rev-vdW-DF2 predicts that the band of the symmetric Mo-Cl stretch of Cl bonded to Mo (mixed with the skeletal bend at Mo bonded to two Cl and three O; torsion of OH bonded to Si; one mode per cell) at the reacting site after the step O-MoOCl3* + H2O → O-MoOCl2(OH)* + HCl (earlier: MoOCl4 binds at O-H and loses Cl as HCl) on α-cristobalite SiO<sub>2</sub>(101) surface with 4.9 single silanol groups per nm² (simulation cell of 1.6 nm²) (remark: the product may have lower forms) has a ⟨d⟩ of the stretching bonds of 2.375 Å.